Simulation summary

Formula  Symmetry  System  Method  Remark  Result
bare, unpassivated (001) surface of the C54 polymorph of TiSi2  -  Cl atom (in Cl2Sn; bonded to Sn, and to Ti of the surface; one of 2 alike) of reacted SnCl4 (split into Cl2Sn (on Si and Ti) and 2 × Cl (on Ti)), coverage 0.64 per nm²  PBEsol ΔSCF on r²SCAN+rVV10 geometries  its lab check passed, but had no case like this; the thin slab distorts; the surface is metastable, as it has a lower form; other products may be lower  core-level Cl 2p3/2 binding energy (from the Fermi level, calibrated to one measured line) 198.51 eV
rutile SnO2  -  Os(Sn) center, charge +3, spin 1/2, about D2h symmetry, nucleus: Os with 6 O at 1.85 to 1.89 Å, part of the defect and with the most spin  DD-PBE0 on HSE06 geometries  -  net spin on the atom (in its Voronoi cell) 0.672 electrons
V_O + NH complex near the a-HfO2/a-In2O3 interface  -  0.0 Å into the amorphous HfO2 from interface 1  DFT (r2SCAN)  one site in one model; a lower state of another sort isn't counted; a lower structure may be missing; the passivant doesn't stay bonded at the defect; the defect moves or rebonds away from this site; its depth differs with its charge; not checked against measurements  passivation reaction energy (negative if exothermic) exchanging atoms with N2 molecules and H2 molecules (Fermi level at mid-gap of amorphous In2O3) 0.18 eV; passivation reaction energy (negative if exothermic) from NH3, releasing H2 (Fermi level at mid-gap of amorphous In2O3) 1.17 eV
AlN(0001), with OH on three in four of the top Al atoms and H2O on the rest  -  etch step *Al + *OH + HCl(g) → *Al-Cl + H2O(g) (HCl turning OH into H2O), 1.00 nm² cell  r²SCAN+rVV10  not checked against measurements; includes a rearrangement after desorption; other bonds change too; the polar slab has an unscreened field; the surface is metastable, as it has a lower form  desorption energy of the gaseous product 0.27 eV
beta-Si3N4  P63/m  Al(Si)-Si(N) complex, on the N site with 3 Si neighbours at a mean 1.73 Å, net spin 1 μB at charge +3 and 0 μB at charge +2, in a metastable form at charge +3  HISS  it has rearranged away from the named sites; one charge is never the lowest (negative U); such values missed their lab check  relaxation energy (charge +3, from the geometry of charge +2) 0.93 eV; Huang Rhys factor (charge +3, from the geometry of charge +2) 15; effective phonon energy (charge +3, along the +3/+2 configuration coordinate) 55 meV; relaxation energy (charge +2, from the geometry of charge +3) 1.05 eV; Huang Rhys factor (charge +2, from the geometry of charge +3) 15; effective phonon energy (charge +2, along the +3/+2 configuration coordinate) 61 meV
In-Ga-O in the amorphous phase (In:Ga at. ratio 1:2)  -  Ga atom (neighbours O at 1.80, 1.93 and 1.97 Å; nearest metal Ga at 2.90 Å; 1.71 Å from the defect) with the most spin in its sphere at an O vacancy with one H 2.4 Å away (charge 0; as H on metal; the missing O was bonded to 2 In and 1 Ga; the metals nearest to the vacant site are Ga at 1.7 Å, In at 2.0 Å, In at 2.6 Å, In at 3.1 Å and Ga at 3.5 Å)  HSE06 on r²SCAN geometries  not checked against measurements; a learned potential made the glass; this method's Ga and In couplings were 30 to 70% too small in two measured radicals; the isotropic part lacks core polarization; this form is never the stable one in HSE06  isotropic ⁶⁹Ga hyperfine coupling 3329 MHz; principal ⁶⁹Ga hyperfine value (smallest in size) 3251 MHz; principal ⁶⁹Ga hyperfine value (middle in size) 3253 MHz; principal ⁶⁹Ga hyperfine value (largest in size) 3484 MHz
ZrN (zirconium nitride)  Fm-3m  Br trapped at a vacancy of N, Br next to 6 Zr and 12 N, including the vacancy's formation, Br taken from Br2 gas, removed N referred to the pure element  DFT (r2SCAN)  not checked against measurements  solution energy (without zero-point energy) 6.41 eV; solution energy (with zero-point energy) 6.45 eV
single H substituting for one O in amorphous In–Si oxide of composition In:Si = 5:1  -  Fermi level at the conduction band minimum, against ½O2 and ½H2  DFT (r2SCAN)  a learned potential made the glass; not checked against measurements  standard deviation over sites of the formation energy (charge +1) 0.40 eV
amorphous In-Ga-Zn oxide (In:Ga:Zn = 2:3:1)  -  Ga atom (bonded to 4 O; 1.71 Å from the defect) at an O vacancy holding one H (charge +1; as H on metal; the missing O was bonded to 2 Ga and 1 Zn; nearest metals Ga at 1.7 Å, Ga at 1.7 Å, Zn at 2.6 Å, Ga at 3.5 Å and Zn at 3.5 Å)  DFT (r2SCAN)  such values missed their lab check; a learned potential made the glass; includes a lasting rearrangement of the glass  quadrupole coupling C_Q of ⁷¹Ga 10.9 MHz; field-gradient asymmetry η 0.26
hydroxylated α-cristobalite SiO2(101) (single silanols, 4.9 OH/nm²)  -  band of the symmetric N-C stretch of CH3 bonded to N (mixed with the rock of CH3 bonded to N; Si-N stretch of N bonded to two C and Si; the higher in wavenumber of 2 such; one mode per cell) at the reacting site after the step O-SiMe3* + SiH(NMe2)3 → O-SiH(NMe2)2* + SiMe3(NMe2) (earlier: SiMe3(NMe2) binds at O-H and loses NMe2 as HNMe2), 1.6 nm² cell  r²SCAN+rVV10  not checked against measurements; the product may have lower forms  infrared intensity (per cell, field normal to the surface) 18 km/mol
O vacancy with 2 neighboring O replaced by 2 N, near the a-SiO2/a-InGaZnO4 interface  -  0.8 Å into the amorphous InGaZnO4 from interface 1  DFT (r2SCAN)  one site in one model; one charge is only metastable; involves a charge at which two N have bonded as N2 or its anion; includes a wider rearrangement of the stack; an unsure charge correction; the same calculation in HSE06 missed its lab check  transition level above valence band of amorphous InGaZnO4 (+5/+4) 1.88 eV; transition level above valence band of amorphous InGaZnO4 (+4/+3) 2.02 eV
scission of the hafnium–oxygen bond of Hf(OH)3-OY(OH)2(H2O), a cluster model of doped or mixed HfO2, by HF in water  -  3 further explicit waters, etchant at 1 mol/L, a path on which the metal first binds the new group  PBE0-D3(BJ)/SMD//B3LYP-D4  this method missed its lab check; a structure keeps a stray imaginary mode; the metal has fewer neighbors than in many solids, so may react far more easily than its film; the metal may hold too few waters; ωB97M-V's barriers on metals are below measured ones; forms with a further bridge, which can be much lower, were left out  Gibbs energy barrier at 25 °C (largest rise from the reactants or any minimum reached first) 49.0 kJ/mol; log10 of the Eyring rate per bond in s⁻¹ (25 °C, 1 mol/L of etchant) 4.2
initially bare rutile GeO2(110), after replacing 3.7 O per nm² by S  -  1.07 nm² cell  r²SCAN+rVV10  a rebuilt layer, which a real surface needn't reach; sensitive to the slab's thickness  mean Bader charge (added S bonded to 2 Ge) -0.68 e; mean S-Ge bond length (added S bonded to 2 Ge) 2.229 Å
wurtzite GaN  -  Mn(Ga)-Sn(Ga) complex, charge +1, spin 2, about C1 symmetry, nucleus: Ga with 4 N at 1.94 to 1.95 Å, 3.12 Å from the atom with the most spin, mean of 2 alike  hybrid DFT (HSE06)  the isotropic part lacks core polarization  isotropic ⁶⁹Ga hyperfine coupling a 13.9 MHz; axial ⁶⁹Ga hyperfine coupling b (A∥ = a + 2b) 0.95 MHz
W(C2H4)Br* → WBr* + C2H4* on W(110)  -  -  harmonic transition-state theory on RPBE//rev-vdW-DF2  -  log10 of the forward rate constant in s⁻¹ (200 °C) -2.0; log10 of the forward rate constant in s⁻¹ (300 °C) 0.6; log10 of the forward rate constant in s⁻¹ (400 °C) 2.3; log10 of the backward rate constant in s⁻¹ (300 °C, per site at unit coverages) 1.2
Mo–O bond cleavage in MoO2(OH)-OMoO2OH (a cluster model of MoO3) by H3PO4 in aqueous solution  -  no further explicit waters, etchant at 1 mol/L, a path on which the metal first binds the new group  r²SCAN-D4/SMD//B3LYP-D4  this method missed its lab check; includes the metal's uptake of water; the metal may hold too few waters; forms with a further bridge, which can be much lower, were left out  Gibbs energy of the reactant complex relative to the separated reactants (25 °C) -5.9 kJ/mol; Gibbs energy of the first transition state relative to the separated reactants (Mo-O forms, 25 °C) 0.3 kJ/mol; Gibbs energy of the first intermediate relative to the separated reactants (with the bond whole and a new group other than water on the metal, 25 °C) -9.7 kJ/mol; Gibbs energy of the second transition state relative to the separated reactants (H transfer, 25 °C) 18.1 kJ/mol; Gibbs energy of the second intermediate relative to the separated reactants (with the bond whole and a new group other than water on the metal, 25 °C) 18.9 kJ/mol; Gibbs energy of the third transition state relative to the separated reactants (Mo-O breaks, 25 °C) 25.3 kJ/mol
In-Ga-O in the amorphous phase (In:Ga at. ratio 3:1)  -  In atom (neighbours O at 2.09, 2.14, 2.20, 2.28 and 2.51 Å; H at 1.86 Å; nearest metal In at 3.06 Å; 1.86 Å from the defect) at an O vacancy holding one H (charge +1; as H on metal; the missing O was bonded to 3 In and 1 Ga; nearest metals In at 2.0 Å, In at 2.4 Å, Ga at 2.5 Å, In at 2.6 Å and In at 2.8 Å)  HSE06 on r²SCAN geometries  such values missed their lab check, which had only other elements; a learned potential made the glass; includes a lasting rearrangement of the glass  quadrupole coupling C_Q of ¹¹⁵In 243 MHz; field-gradient asymmetry η 0.55
bixbyite In2O3  Ia-3  Mg(In)-Mg(In) complex, charge -1, spin 1/2, on the In site with 6 O at a mean 2.18 Å and the In site with 6 O at a mean 2.19 Å, about C1 symmetry, nucleus: In with 5 O at 2.11 to 2.20 Å, 2.56 Å from the atom with the most spin  DD-PBE0 on HSE06 geometries  this charge is never the stable one  quadrupole coupling eQVzz/h of ¹¹⁵In 126 MHz; net spin on the atom (in its Voronoi cell) -0.003 electrons
In-Ga-O in the amorphous phase (In:Ga at. ratio 1:5)  -  O atom (bonded to 1 In and 2 Ga; 3.75 Å from the defect) at an O vacancy (charge +2; the missing O was bonded to 3 Ga; nearest metals Ga at 2.2 Å, Ga at 2.3 Å, Ga at 2.3 Å, Ga at 3.4 Å and In at 3.4 Å)  DFT (r2SCAN)  not checked against measurements; a learned potential made the glass; without the cell's charged background, about 0.2 eV higher per unit of positive charge; with the core hole its sign may differ  initial-state O 1s binding-energy shift (relative to its element's mean in the defect-free film) 0.58 eV; initial-state O 1s binding-energy shift (relative to the same atom without the defect) 0.73 eV
SiCH3 adsorbed on Al/Cu-terminated θ-CuAl2 (101) slab  -  -  r²SCAN+rVV10//rev-vdW-DF2  the same calculation in rev-vdW-DF2 missed its lab check  formation energy (against CH4(g), SiH4(g) and H2(g)) 0.18 eV
pristine Ru(0001)  -  band of the symmetric Mo-O stretch of O bonded to Mo and Ru (one mode per cell) at the reacting site before the step MoO2Cl* → MoO2* + Cl* (earlier: MoO2Cl2 dissociates at its bond to Cl), 1.0 nm² cell  r²SCAN+rVV10  such values missed their lab check in r2SCAN+rVV10  harmonic wavenumber 787 cm-1
O dangling bond (one Si back-bond) near the a-SiO2/1L-MoS2 interface  -  3.4 Å into the amorphous SiO2 from interface 2  HSE06+D3(BJ)  one site in one model; this method missed its lab check  transition level above valence band of monolayer MoS2 (0/-1) 0.86 eV
near-interfacial V_O center in the SiO2 (amorphous)/β-Ga2O3(-201) stack  -  1.2 Å into the β-Ga2O3 from interface 2, at a site bonded to 3 Ga + 1 Si  hybrid DFT (HSE06)  one site in one model  net spin moment (charge state 0) 0.00 μB; shortest distance across the vacancy, Si-Ga (charge state 0) 2.82 Å
6-layer WSe2 film with stacking AbA BcB CaC BcB CaC BcB, lettered from the bottom  -  sites lettered from the bottom, anions in capitals  rev-vdW-DF2 with spin-orbit coupling  not checked against measurements  share of the conduction band minimum on layer 5 from the bottom 12 %; share of the conduction band minimum on layer 6 from the bottom 5 %
Pt(CH2CHCH2)2 adsorbed on Si-terminated PtSi(011) (axes b < a < c) precovered with 3.8 N(CH3)2 per nm²  -  1.58 nm² cell  r²SCAN+rVV10//rev-vdW-DF2  the same calculation in rev-vdW-DF2 missed its lab check on clean surfaces  adsorption energy (negative if bound) -2.39 eV
1L MoS2 with 1.4 F_S substitutions per nm²  -  recoil ejection of Mo from the surface, kick along the outward normal to the Mo atom, which has 5 Mo-S and 1 Mo-F bonds to the surface and lies 1.58 Å below the highest atom, 1.40 nm² cell at 0 K  DFT (r2SCAN)  -  mean length of its Mo-S bonds to the surface (before the kick) 2.40 Å; length of its Mo-F bond to the surface (before the kick) 2.16 Å; Bader charge of the kicked Mo (before the kick) 1.21 e; mean Bader charge of the F bonded to it (before the kick) -0.69 e; mean Bader charge of the S bonded to it (before the kick) -0.56 e
1T-HfS2  -  C(Hf) center  r²SCAN+rVV10 with HSE06 band edges  a further charge may be stable  lowest stable charge -2 e
In-Ga-O in the amorphous phase (In:Ga at. ratio 1:1)  -  O atom (bonded to 3 Ga; 3.98 Å from the defect) at interstitial H (charge -1; as H on metal; nearest metals Ga at 1.5 Å, Ga at 1.7 Å, Ga at 2.9 Å, In at 3.0 Å and In at 3.3 Å)  DFT (r2SCAN)  not checked against measurements; a learned potential made the glass; usually not the lowest form at this charge; without the cell's charged background, about 0.2 eV higher per unit of positive charge; with the core hole its sign may differ  initial-state O 1s binding-energy shift (relative to its element's mean in the defect-free film) 0.29 eV; initial-state O 1s binding-energy shift (relative to the same atom without the defect) -0.15 eV
rutile TiO2  P42/mnm  Au(Ti) center, net spin 0 μB at charge +1 and 1 μB at charge 0  HISS  one charge is never the lowest (negative U); depends on the cell's size; a lower state was found; from an extrapolated curve; such barriers missed their lab check, and real ones can be far lower  classical capture barrier from the configuration-coordinate curves (electron capture at charge +1) 0.13 eV
gas-phase reaction Nb(N(CH3)2)5 + CH3OH → Nb(N(CH3)2)4(CH3O) + HN(CH3)2  -  -  ωB97M-V//ωB97X-D3(BJ)  this method missed its lab check on activation energies  activation enthalpy at 298 K (from separated reactants, singlet path) -13.8 kJ/mol
isolated Re adatom on O-covered Mo(110) (0.5 ML O in threefold hollows, 2×1 structure)  -  including any reaction with the surface  DFT-PBEsol  the same calculation in r2SCAN+rVV10 missed its lab check; it reacts with the surface, and a lower structure may well be missing  binding energy against the free atom (positive if bound) 5.70 eV
amorphous In-Ga-Zn oxide (In:Ga:Zn = 1:1:4)  -  O atom (bonded to 1 Ga and 3 Zn; 3.24 Å from the defect) at an O vacancy (charge 0; the missing O was bonded to 4 Zn; nearest metals Zn at 1.6 Å, Zn at 1.7 Å, Zn at 1.8 Å, Zn at 1.8 Å and Ga at 3.5 Å)  HSE06 on r²SCAN geometries  such values missed their lab check; a learned potential made the glass  quadrupole coupling C_Q of ¹⁷O 3.07 MHz